Computed values

r2SCAN meta-GGA gives Co2HfSi2 (I4/mmm, no. 139) (+1.2% [100]/[001] shear strain) (remark: without LO-TO splitting) an ω_max(Γ) of 536 cm⁻¹.
r2SCAN meta-GGA predicts that molybdenum mononitride (MoN) (P63/mmc, no. 194) (uniaxially strained by -0.5% along [0001]) has an average transverse strain of 0.138 %.
SevenNet-0 (machine-learned potential) gives Ba2ZnH6 (P-3m1, no. 164) a softest optical mode frequency at q = 0 (negative if unstable) of 80.81 cm⁻¹.
r2SCAN meta-GGA predicts that PbHgSeTe (P-6m2) has a DOS within ~0.2 eV of EF of 0.117 states/eV per atom.
GGA-PBEsol gives GeSi10C (P3m1, no. 156) ((0001) in-plane biaxial strain of -1%) a softest optical mode frequency at q = 0 (negative if unstable) of 63.72 cm⁻¹.
TASK gives CaAg2S2 (P-3m1, no. 164) a calculated bandgap of 2.05 eV.
r2SCAN meta-GGA gives geikielite (magnesium titanium trioxide) (under biaxial strain of +3% in the (11-20) plane, other dimensions fixed) a nearest-neighbor distance averaged over all atoms of 1.916 Å, a distance from oxygen to the closest atom in its first coordination shell of 1.866 Å and a longest O–X distance (X = first-shell neighbor) of 2.234 Å.
r2SCAN meta-GGA predicts that Sc2TaAsO8 (Cmmm, no. 65) has an E_f of -2.85 eV atom⁻¹.
MACE-MPA-0 (machine-learned potential) gives B19 MoIr a softest optical mode frequency at q = 0 (negative if unstable) of 104.3 cm⁻¹.
HSE06 hybrid DFT predicts that LaPtGe2Al (I4mm) has a softest optical mode frequency at q = 0 (negative if unstable) of 78.62 cm⁻¹.
DFT-LDA predicts that InAl2P2Sb (I-4m2, no. 119) has a shear sound speed (polycrystalline) of 3.059 km/s and a θD^el of 350.6 K.
GGA-PBEsol gives CaEu3Sn8 (P-3m1, no. 164) a DOS within ~0.4 eV of EF of 1.217 states/eV per atom, a degree of spin polarisation around EF of 86.50 %, a highest phonon frequency at q = 0 for the cell used in the calculation of 170.6 cm⁻¹, a largest atomic spin magnetic moment of 6.870 μ_B and an energy relative to the composition-weighted average of CaSn2 and EuSn2 in their P-3m1 forms of 2.770 meV per atom.